With HSE06 hybrid DFT, we obtain for the tetragonal SrCaPBr(110) surface (#123) (9.2 Å thin film) a calculated minimum direct band gap of 1.308 eV.

Calculations on the rock salt cesium chloride(001) surface (6.9 Å thin film) with HSE06@PBE yield a calculated minimum direct band gap of 5.896 eV. In experiments on bulk CsCl (Pm-3m), the band gap is 8.3 eV.